According to DFT (r2SCAN), La3Ir2Ga3 in C2/m has a formation enthalpy of -0.77 eV/atom.
According to r2SCAN+rVV10, In2USe3 in C2/m has a formation enthalpy of -0.90 eV/atom.
According to DFT (r2SCAN), ordered MgGa0.5Al0.5 in P2_1/m has an electric field gradient Vzz at Ga of 6.72 ×10²¹ V/m², a gallium electric field gradient (EFG) asymmetry parameter of 0.45, a magnitude of the Ga quadrupole coupling constant of 27.8 MHz, a frequency of the uppermost Ga NQR line of 14.4 MHz, an electric field gradient Vzz at Al of 2.10 ×10²¹ V/m² and an aluminum electric field gradient (EFG) asymmetry parameter of 0.03.
At the DFT (r2SCAN) level, Fe8As in I4/mmm shows an As magnetic moment of -0.03 μB.
At the DFT (r2SCAN) level, ordered Zr0.75Ti0.25Si in Pm shows a C11 of 309 GPa, a C12 of 76.5 GPa, a C13 of 81.0 GPa, a C22 of 261 GPa, a C23 of 110 GPa and a C33 of 237 GPa.
Measurements on (NH4)2PtCl6 (Fm-3m) find a density of 3.065 g/cm³ (cubic, 298 K). According to r2SCAN+rVV10, ammonium hexachloroplatinate(IV) in Fm-3m has a modulus of rigidity of 12.2 GPa, a tensile modulus of 31.2 GPa, a Poisson's ratio ν of 0.28, a theoretical density of 3.21 g cm⁻³, a bulk modulus B of 23.2 GPa and an elastic anisotropy index Aᵁ of 0.40.
At the DFT (r2SCAN) level, Mg5Ir2 in P6_3/mmc shows an atomic volume of 18.0 A^3/atom.
According to DFT (r2SCAN), CeFeGe3 in I4mm has an ε1 at 633 nm of 8.2 and an imaginary part of the dielectric function at 633 nm of 21.
At the r2SCAN+rVV10 level, AgBi3Se5 in C2/m shows a C44 of 10.2 GPa, a C55 of 22.6 GPa, a C66 of 26.2 GPa, a C15 of 3.9 GPa, a C25 of 1.4 GPa and a C35 of 12.1 GPa.
According to DFT (r2SCAN), niobium dioxide in P-1 has an unscreened Drude plasma frequency ħω_p of 2.45 eV, a smallest principal Drude plasma energy ħω_p of 0.96 eV, a position of the lowest plasmon resonance of 12.43 eV, a threshold photon energy ħω_ib for interband absorption of 0.36 eV, a total solar absorptance of an opaque surface of 72 % and a light transmittance τv of a 10 nm layer of 67 %.
According to r2SCAN+rVV10, GdInI6 in C2 has an electron effective mass at 4° from the normal to the bc plane of 1.0 mₑ, an electron effective mass along [010] of 1.7 mₑ and a me* at 4° from c of 2.5 mₑ.
According to DFT (r2SCAN), Y2InN in P63/mmc has an imaginary dielectric function ε2 (interband only) at 0.5 eV of 23, an imaginary dielectric function ε2 (interband only) at 0.75 eV of 22, an imaginary dielectric function ε2 (interband only) at 1 eV of 17, an imaginary dielectric function ε2 (interband only) at 1.25 eV of 11, an imaginary dielectric function ε2 (interband only) at 1.5 eV of 12 and an imaginary dielectric function ε2 (interband only) at 2 eV of 12.
According to r2SCAN+rVV10, Ba3YInS6 in R-3c has a magnitude of the S quadrupole coupling constant of 7.61 MHz and a frequency of the uppermost S NQR line of 3.84 MHz.
According to DFT (r2SCAN), Ca2YZn9 in R-3m has an imaginary dielectric function ε2 (interband only) at 3 eV of 10 and an imaginary dielectric function ε2 (interband only) at 5 eV of 6.7.
According to DFT (r2SCAN), ordered Ba0.5Ca0.5PdIn in P-3m1 has a Pd–In nearest-neighbor distance of 2.79 Å, a Ca–Pd nearest-neighbor distance of 3.12 Å and a Ba–In nearest-neighbor distance of 3.70 Å.
According to DFT (r2SCAN), Sc3P2Te in P-3m1 has an imaginary dielectric function ε2 (interband only) at 0.5 eV of 0.55, an imaginary dielectric function ε2 (interband only) at 0.75 eV of 1.9, an imaginary dielectric function ε2 (interband only) at 1 eV of 13, an imaginary dielectric function ε2 (interband only) at 1.25 eV of 17, an imaginary dielectric function ε2 (interband only) at 1.5 eV of 9.7 and an imaginary dielectric function ε2 (interband only) at 2 eV of 7.1.